compound; case; method; remark; reaction energy (each species adsorbed separately) [eV]
surface reaction H₂O_ads → OH_ads + H_ads on single-crystal Ru(101̄5); -; optB88-vdW//rev-vdW-DF2; not checked against measurements; -0.84
HF* → F* + H* on F-precovered Mo(321) (10.8 F atoms/nm²); 1.11 nm² cell; optB88-vdW//rev-vdW-DF2; not checked against measurements; -0.69